First-principles data

crystal	system	method	remark	core-level Ti 2p binding-energy shift (relative to the same atom without the defect) [eV]
amorphous Al2O3 between TiN(001) electrodes	Ti atom (bonded to 5 N at 2.03 to 2.14 Å and 1 O at 2.21 Å; bonded to the added O; 4.2 Å into the electrode from the electrode's outer plane) at O on N's site (4.2 Å into the electrode from the electrode's outer plane) in a stack	LAK ΔSCF on r2SCAN geometries	atoms' shifts narrowly missed their lab check; one small model of the interface; the stack has a lower, rebuilt form	-0.04